Simulation summary

Compound, Space group, Case, Theory, Remark, Surface energy σ [J m-2]
(11-20) Cr₂WMoN₄ surface, "P-6m2, no. 187", d_slab = 4.2 Å, r²SCAN, "doubtful: the cells may be in different spin or electronic states, so their differences needn't come from the stated change", 2.72
(0 0 1) TaVSi surface, "Pnma, no. 62", d_slab = 3.9 Å, HSE12s, doubtful: it includes the strain energy of another functional's geometry, 3.18
CuHg2InSe4, Cm, "(010) surface, 10.5 Å film", PBEsol+D3, doubtful: it includes the strain energy of another functional's geometry, 0.51
(1 1 0) Heusler NbCo₂Al surface, -, d_slab = 6.3 Å, HSE, doubtful: it includes the strain energy of another functional's geometry, 2.78
AgPbAsS3, P21/c, "(001) surface, 3.6 Å film", PET-MAD-S 1.6 (machine-learned potential), -, 0.20
(10-10) La₃BiSe₂ surface, "P-3m1, no. 164", d_slab = 3.8 Å, r²SCAN, -, 0.93
(10-11) ilmenite-type calcium stannate surface, -, d_slab = 9.1 Å, GGA-PBEsol, -, 1.34
(0 1 0) AgSn₂Se₃ surface, "Immm, no. 71", d_slab = 8.6 Å, PET-OMat-S (machine-learned potential), -, 0.20
(1 0 0) PbClI surface, "P4/nmm, no. 129", d_slab = 9.5 Å, mBEEF, doubtful: it includes the strain energy of another functional's geometry, -0.11
ZrPd2Au, I4/mmm, "(100) surface, 4.0 Å film", GGA-PBEsol, -, 2.05
(11-20) RuTlTeO₆ surface, "P312, no. 149", d_slab = 10.5 Å, HISS, doubtful: it includes the strain energy of another functional's geometry, 1.15
(1 0 0) CaZn₃Al surface, "I4mm, no. 107", d_slab = 8.3 Å, r²SCAN, -, 1.03
(11-20) ordered Mg₀.₈Cd₀.₂Te surface, "R3m, no. 160", d_slab = 9.1 Å, vdW-DF-C09, doubtful: it includes the strain energy of another functional's geometry, 0.47
(1 1 0) MnFe₂PdNi₂ surface, "P4mm, no. 99", d_slab = 7.4 Å, MACE-MPA-0 (machine-learned potential), -, 1.88
Hf4CN3, P-3m1, "(10-10) surface, 13.6 Å film", r²SCAN, -, 2.42
(0 0 1) Y₂Zr₂N₃ surface, "C2/m, no. 12", d_slab = 11.1 Å, PET-OMat-S (machine-learned potential), -, 1.25
(0 1 0) Y₆Zn₅Al surface, "Cmmm, no. 65", d_slab = 22.5 Å, GGA-PBEsol, -, 1.16
PbZrF6, Cmme, "(110) surface, 6.2 Å film", vdW-DF-C09, doubtful: it includes the strain energy of another functional's geometry, 0.52
(1 0 0) LaPdNiSb₂ surface, "P4/nmm, no. 129", d_slab = 6.8 Å, LDA, doubtful: it includes the strain energy of another functional's geometry, 1.12
(1 0 0) Ni₆GeTe₂ surface, "I4mm, no. 107", d_slab = 5.5 Å, GGA-PBEsol, -, 1.35
BiAs3, R-3m, "(0001) surface, 7.3 Å film", PET-OMAD-S (machine-learned potential), -, 0.19
(10-10) Sc₃Ru₂Ir surface, "P-3m1, no. 164", d_slab = 3.9 Å, PET-OMat-S (machine-learned potential), -, 1.81
NiBi4, P4/nbm, "(100) surface, 13.0 Å film", r²SCAN, doubtful, 0.39
(11-20) Ba₂TlPCl₂ surface, "P-6m2, no. 187", d_slab = 4.4 Å, LDA, doubtful: it includes the strain energy of another functional's geometry, 0.42